Computed values

Be$_2$TeO (No. 115) / r²SCAN+D3(BJ) (remark: doubtful: it includes the strain energy of another functional's geometry) / E$_{mix}$ (ref. BeTe and BeO, both F$\bar{4}$3m): 733.6 meV per atom
CTe (P213) / vdW-DF3-opt2 / volume per atom: 20 Å³/atom
Na$_2$TlPS$_4$ (No. 121) / GW (G0W0@r²SCAN) / theoretical minimum direct band gap: 4.388 eV
Sc$_4$InAl (No. 187) / HSE06 / DOS near E$_F$ (about ±0.2 eV): 0.967 states/eV per atom
Sc3Ir2In3 (P-62m) / LDA / DOS near E$_F$ (about ±0.2 eV): 0.596 states/eV per atom
VMo$_2$CrO$_6$ (No. 146), at 6 GPa / HSE12s / volume per atom: 9 Å³/atom
LaLu$_3$S$_4$F$_4$ (No. 44) / PBEsol / volume per atom: 16 Å³/atom
Cd$_3$Hg$_2$Se$_5$ (No. 160), on the lattice of Cd3Hg2S5 / r2SCAN / ⟨d$_{NN}$⟩: 2.551 Å / ⟨d$_{NN}$⟩ (Se site, 4-fold coordination): 2.554 Å
Na$_2$NiPd$_2$Se$_4$ (No. 69) / vdW-DF3-opt2 / volume per atom: 22 Å³/atom
ZnRuAs (No. 129) / MACE-MPA-0 (machine-learned potential) / lowest optical phonon frequency at Γ (imaginary shown as negative): 90.14 cm-1
KLiO (No. 216) / SOGGA / static dielectric constant ε$_0$: 17
Cd$_5$SSe$_3$Te (No. 160), +1.2% uniaxial strain along [11-20] / LDA / E$_{strained}$ − E$_{unstrained}$: 0.457 meV per atom / uniaxial stress (tension positive): 0.455 GPa
BaSr3Cl4F4 (I4mm) / SG4 / average electron effective mass: 0.49 mₑ
Ta$_3$GaC (No. 63) / PBEsol (remark: without LO-TO splitting) / highest optical phonon frequency at Γ: 730 cm-1
Sr2SF2 (P-3m1) / PBEsol / volume per atom: 20 Å³/atom
ZrAuCu4 (F-43m), +1.6% biaxial strain in the (111) plane, other dimensions held / r²SCAN+SOC / DOS near E$_F$ (about ±0.2 eV): 0.533 states/eV per atom / E$_{strained}$ − E$_{unstrained}$: 8.155 meV per atom / half-trace of the in-plane stress tensor (compression negative): 5.658 GPa